Compound & Symmetry & Method & Rigidity modulus [GPa] & Young's modulus E [GPa] \\
\hline
ordered inverse spinel Mg2TiO4 & - & r2SCAN+U & 79 & 204 \\
RuSbTe & Pnma & r²SCAN & 43 & 112 \\
Lu2TiTa2Si4 & #4 & r²SCAN & 103 & 253 \\
Ti6NbV7S26 & #147 & r²SCAN & 30 & 73 \\
Ru2TiAl & #51 & r²SCAN & 108 & 279 \\
Cu6TeS2 & Fd-3m & r2SCAN+rVV10 & 29 & 78 \\
Ti4Ag2Au3C3 & P63/mmc & GGA-PBEsol & 73 & 191 \\
Ba3Pb2O3 & I4/mmm & r2SCAN+rVV10 & 24 & 62 \\
Mg2VO3 & #164 & r2SCAN+U & 125 & 303 \\
CaPbMgTeO6 & #4 & r2SCAN+rVV10 & 72 & 185 \\
CaMgCd2Te4 & I-4 & r²SCAN & 9 & 25 \\
Ba2SrVO4N & P21/c & r²SCAN & 44 & 110 \\
AgHIF & #36 & r2SCAN+rVV10 & 6 & 15 \\
TaOsIr2 & #123 & r²SCAN & 212 & 530 \\
MgZn2Cl6 & #24 & r2SCAN+rVV10 & 8 & 20 \\
Na2Th2Ir5Si5 & #129 & r²SCAN & 43 & 107 \\